r2SCAN+rVV10 run on GaSnTaS5 (P1), no spin finished: formation energy = -0.82 eV per atom
r2SCAN+U run on monoclinic Mn₂Li₆O₅F₃ (Cc, no. 9) finished: formation energy = -2.50 eV per atom
r2SCAN+rVV10 run on triclinic Pb₂FeSb (P1̄, no. 2) finished: formation energy = 0.03 eV per atom
r²SCAN run on monoclinic Bi₄InCuBa₄ (P2₁, no. 4) finished: formation energy = -0.89 eV per atom
r²SCAN run on orthorhombic Nb₂MnN₃ (Cmcm, no. 63) finished: formation energy = -1.08 eV per atom
r²SCAN run on rhombohedral NiGe₆ (R3̄m, no. 166) finished: formation energy = -0.01 eV per atom
r²SCAN run on tetragonal AlRh₄FeTi₂B₂ (P4/mbm, no. 127) finished: formation energy = -0.83 eV per atom
r2SCAN+U run on trigonal Co₂NaF₆ (P312, no. 149) finished: formation energy = -2.42 eV per atom
r²SCAN run on zinc blende GaP finished: formation energy = -0.53 eV per atom; vs lab value: formation enthalpy -102.5 kJ/mol (zincblende, 300 K)
r²SCAN run on orthorhombic In₂SiO₃ (Cmc2₁, no. 36) finished: formation energy = -1.89 eV per atom
r²SCAN run on monoclinic Au₃LaC₃ (Cm, no. 8) finished: formation energy = -0.40 eV per atom
r²SCAN run on triclinic ZrCu₃O₅ (P1̄, no. 2) finished: formation energy = -1.71 eV per atom
r²SCAN run on rhombohedral Sc₃CuO₆ (R3, no. 146) finished: formation energy = -2.95 eV per atom
r²SCAN run on hexagonal CoB (P6̄m2, no. 187) finished: formation energy = 0.00 eV per atom
r2SCAN+rVV10 run on tetragonal AlHgMgCuSe₄ (I4̄, no. 82) finished: formation energy = -0.78 eV per atom
r2SCAN+rVV10 run on monoclinic ScLaC₂ (P2/m, no. 10) finished: formation energy = -0.27 eV per atom